Simulation summary

vanadium disilicide (P6222), B(i)–Vac(V) pair, in a hole beside the vacant site | r2SCAN meta-GGA | point-defect relaxation volume from a 243-site supercell calculation 6.4 Å3 | nearest defect atom–Si distance 1.93 Å | offset of the B atom from the centre of the vacant lattice site 2.56 Å | net atomic charge of the B defect atom from Bader analysis -2.65 e
clean c-TaN(100) with a distorted structure, Mg atom (bonded to 7 C, and to N of the surface) of intact adsorbed MgCp2, at a coverage of 0.65/nm² | RPBE ΔSCF on r2SCAN+rVV10 geometries (remark: not checked against measurements; the thin slab distorts; the surface is metastable, as it has a lower form; partly dissociated, with a bond stretched by over 18%; the slab is probably too thin, so it may be 0.4 eV off) | core-level Mg 2p3/2 binding-energy shift (relative to Mg bonded to 10 C in gaseous MgCp2, after adding the adsorbate-free surface's work function) -1.95 eV
thermal (non-plasma) ALD of Ni on Ni(111), a NiCp(NO) half-cycle followed by a NH3 half-cycle, doses: 10 Pa for 2 s then 100 Pa for 10 s, with 5 s purges | a mean-field microkinetic model on optB88-vdW//rev-vdW-DF2 (worse than guessing on published processes) (remark: this model missed its lab check; the model has no sink for the precursor's carbon, so any that stays limits growth; no sign that the precursor is stable; saturation is unsure, as dense layers rebuild the surface) | ALD window upper limit (scan range 50–400 °C) 400 °C
amorphous In-Ga-Zn oxide (In:Ga:Zn = 2:1:3), Ga atom (bonded to 5 O; 3.40 Å from the defect) at an O vacancy holding one H (charge -1; as H on metal; the missing O was bonded to 2 In and 2 Zn; nearest metals Zn at 1.7 Å, In at 1.8 Å, Zn at 2.0 Å, In at 2.4 Å and In at 3.5 Å) | LAK on r2SCAN geometries (remark: such values missed their lab check; a learned potential made the glass; it may ionize in a larger cell; metals trap two of the electrons, and in HSE06 such forms are almost never as stable as charge +1) | ⁷¹Ga QCC (C_Q) 16.4 MHz
amorphous La2O3, reaction La-O + HCl → La-Cl + H-O of one molecule with one La-O bond, at one 2.41 Å bond picked as typical, with the attacked La bonded to 6 O, and the leaving O to 4 La at angles of 95°, 98° and 110° to the bond | PBE0-D3(BJ) on r2SCAN+rVV10 geometries (remark: a learned potential made the glass; the molecule falls apart with no barrier; the attacked bond doesn't fully break) | calculated band gap E_g of the simulation cell (Γ point, product) 5.62 eV
GaP(110) surface without adsorbates, recoil ejection of P from the surface, P bonded to 4 Ga atoms of the slab and 2.13 Å lower than the highest atom, initial velocity along the outward normal, 1.25 nm² supercell, T = 0 K | HSE06 on r2SCAN geometries (remark: not checked against measurements) | unrelaxed binding energy of P (cost of removal as a neutral atom, all atoms fixed) 7.22 eV
wurtzite Al0.67Sc0.33N co-doped with Hf on 8.33% of cation sites and C on 8.33% of anion sites, no applied stress, one quasirandom Al28Sc16Hf4C4N44 supercell, single-domain homogeneous reversal by way of the h-BN-type structure | r2SCAN+rVV10 (remark: this method missed its lab check; real films switch at far lower fields) | intrinsic coercive field from the maximum slope of the switching path, forward 9.9 MV/cm | intrinsic coercive field from max. dE/dP along the path, backward switching 8.3 MV/cm
beta-silicon nitride, C(Si)–Ti(Si) pair, N↑ − N↓ equivalent to 0 μB at q = 0 and 1 μB at q = -1, higher-lying local minimum at q = 0 | r2SCAN meta-GGA (remark: such values missed their lab check) | lattice relaxation energy in charge state 0, starting from the relaxed structure of charge state -1 0.65 eV | Huang–Rhys factor for lattice relaxation after the charge-state change -1 → 0, evaluated in charge state 0 8.7 | effective phonon energy at charge 0, 0/-1 configuration coordinate 62 meV | lattice relaxation energy in charge state -1, starting from the relaxed structure of charge state 0 0.55 eV | Huang–Rhys factor for lattice relaxation after the charge-state change 0 → -1, evaluated in charge state -1 7.2 | effective phonon energy at charge -1, 0/-1 configuration coordinate 61 meV
a Si dangling bond (backed by two O and one Si) with added SH near the interface of SiO2 on Si(001) (model 2), 0.9 Å into the amorphous SiO2 from interface 1 | HISS (remark: one site in one model; shallow levels aren't counted; a lower structure may be missing; its depth differs with its charge) | single stable charge state over the full range of E_F in the Si gap 0.00 e
Co_4/α-cristobalite SiO2(101), Cl coverage 4.9 per nm², lowest total energy among the structures sampled, no cluster-surface reaction | HSE06+D3(BJ)//r2SCAN+rVV10 (remark: the same calculation in r2SCAN+rVV10 missed its lab check; an atom lies within the surface; may include a change of the surface itself; includes the cost of raising sunken adatoms to the surface; a lower flat form between the capping groups may have been missed; a much lower form may have been missed; rests on an intact structure that is metastable against reacting with the surface; the flat form may be barely stable, or a saddle) | energy per atom to break the cluster up completely into isolated adatoms on the surface 1.23 eV
fluorinated α-Al2O3(0001) with 15.3×10¹⁴ F/cm², ligand transfer F* + TiCl4 → Cl* + TiFCl3, which hands Cl to a top Al atom (originally bonded to 3 O and 3 F; already with 1 Cl in place of as many F), 1.37 nm^2 surface supercell | ωB97M-V//r2SCAN+rVV10 (remark: r2SCAN+rVV10 missed its lab check on barriers; a higher saddle may lie on the way; a surface atom is also pulled from its site) | intrinsic barrier from the adsorbed state 2.14 eV | transition-state energy relative to the separated reactants 1.74 eV | reverse activation energy from the adsorbed products 0.20 eV
gaseous S(NMe2)2, name: bis(dimethylamido)sulfur | PBE0-D3(BJ)//ωB97X-D3(BJ) (remark: not checked against measurements) | vertical IP 7.94 eV | adiabatic ionization energy 7.08 eV
iridium monosilicide (Pnma), Zn diffusing by the vacancy mechanism, Si sublattice, paired with V_Si, lattice parameters b < a < c, rich limits at the elemental references or the onset of spontaneous vacancy formation, other compounds not considered | RPBE on r2SCAN geometries (remark: the same calculation in r2SCAN missed its lab check; diffusion in real samples may be far faster) | Ir-rich activation energy for diffusion via equilibrium vacancies 2.62 eV | Si-rich activation energy for diffusion via equilibrium vacancies 3.94 eV
gas-phase dissociative ionization e⁻ + GeMe3(NCO) → GeMe2(NCO)⁺ + CH3 + 2 e⁻ | CCSD(T)//ωB97X-D3(BJ) (remark: not checked against measurements) | reaction threshold energy from thermochemistry at 0 K 10.32 eV
Ag grain-boundary diffusion in the Σ = 11 (113)[1-10] symmetric tilt GB of FCC Cu | DFT (PBEsol) (remark: the same calculation in r2SCAN missed its lab check) | activation energy for migration of the Ag–vacancy pair on Cu sites along [1-10] 0.65 eV | activation energy for migration of the Ag–vacancy pair on Cu sites along [33-2] 1.08 eV
zero-bias MIM junction of FE HfO2(111) (Pca2_1) with Re(0001) on both sides, hcp rhenium constrained to the film's in-plane cell, film 6 cationic layers thick, one domain, sharp interfaces, polarization defined against the cubic fluorite parent | RPBE on r2SCAN+rVV10 geometries (remark: the same calculation in r2SCAN+rVV10 missed its lab check; includes any change in the interface's bonding) | switching-induced shift of the electron injection barrier (P away from minus toward the electrode) -0.18 eV